Computed values

PBEsol gives a (110) slab of La4YIn5 (space group #123) (10.8-Å-thick slab) an average DOS within approximately ±0.2 eV of the Fermi level of 0.801 states/eV per atom. SCAN gives Ta3Pt (space group Pm-3n) an atomic volume of 17 Å^3/atom. HSE06 predicts that N substituting for O (site 3 of 3) in KLaTi2O6 (space group P4/mmm) (16.7% N) has a computed max. energy gap near E_F of 1.364 eV, a computed HOMO-LUMO gap of 0.000 eV, a cell spin magnetic moment of 1 Bohr magnetons and a highest spin moment of any atom of 0.613 Bohr magnetons. HSE06 gives a (100) slab of B2NP (space group #115) (7.2-Å-thick slab) an ionization potential of 5.4 eV.